DFT results

r2SCAN meta-GGA gives a Vac_Al^0 center (site 6 of 7) in ordered Ga0.125Al0.875P0.5As0.5 [No. 1] (32 atoms per supercell, pure elements as reference) a formation enthalpy of 4.67 eV.

SevenNet-0 (machine-learned potential) predicts that Co5NiRh2 [No. 160] has a volume per atom of 11.8 Å³ per atom.

r2SCAN meta-GGA gives a Se_O center (2-fold site) in ordered Ba1.5Ca0.5GeO4 [No. 164] (sublattice concentration 1/16) (remark: doubtful: two programs disagree under PBEsol) a substitution energy of 2.99 eV.

HSE06 hybrid DFT gives an In_Zn center (site 4 of 5) in ordered Hg0.375Zn0.625S [No. 6] (sublattice concentration 1/10) a computed width of the largest electronic gap close to EF of 1.456 eV and a computed E_LUMO − E_HOMO of 0.000 eV.

r2SCAN meta-GGA gives a Vac_Sn^0 center (site 2 of 3) in AuSb3Sn4 [No. 31] (32 atoms per supercell, pure elements as reference) (remark: doubtful: it includes the strain energy of another functional's geometry) a formation enthalpy of 0.94 eV.

HSE06 hybrid DFT predicts that the (001) surface of FrVTe2 [C2/c] (5.6 Å film) has a conduction band minimum below the vacuum level of 3.86 eV.

r2SCAN meta-GGA predicts that Pt substituting for Ir (site 1 of 2) in Ti2MnIr2NiAl2 [P-4m2] (1 in 8) has a substitution energy of 0.06 eV.

HSE06 hybrid DFT predicts that the (100) surface of Rb4OBr2 [I4/mmm] (13.5 Å film) has a surface formation energy of 0.15 J m⁻².

r2SCAN meta-GGA predicts that a Vac_Ti^0 center (site 2 of 2) in NbO8Ti3 [No. 12] (36 atoms per supercell, pure elements as reference) has a formation enthalpy of 7.48 eV.

HSE06 hybrid DFT gives the (010) surface of Hf2NiGe2 [C2/m] (3.9 Å film) a work function Φ of 4.36 eV.

r2SCAN meta-GGA gives a Se_Sn^0 center (next to 3 S and 3 Se) in Ge2SSe2Sn [No. 156] (36-atom supercell) an average nearest-neighbor outward relaxation at the defect site of 0.300 Å and a largest atomic shift in the host crystal of 0.909 Å.

r2SCAN+SOC predicts that a Vac_S^0 center (site 5 of 10) in Mo4S10Ta [No. 8] (30-atom supercell) has a density of states within about 0.4 eV of the Fermi energy of 0.235 states/eV per atom.

rVV10 gives an isolated sheet of Mo2NbS10Ti2 [No. 8] (2 layers thick) a work function Φ of 6.22 eV.

vdW-DF-C09 predicts that Cs2LiSb [No. 63] (remark: doubtful: it includes the strain energy of another functional's geometry) has an E_f of -0.64 eV atom⁻¹.

HSE06 hybrid DFT predicts that the NSc2Sn2Ti2 (001) surface [No. 139] (d_slab = 7.4 Å) has a computed bandgap of 0.00 eV.

DFT (PBEsol) predicts that an In_i^0 center in AgCa2In8 [No. 123] (44-atom supercell) has a density of states within about 0.4 eV of the Fermi energy of 0.406 states/eV per atom.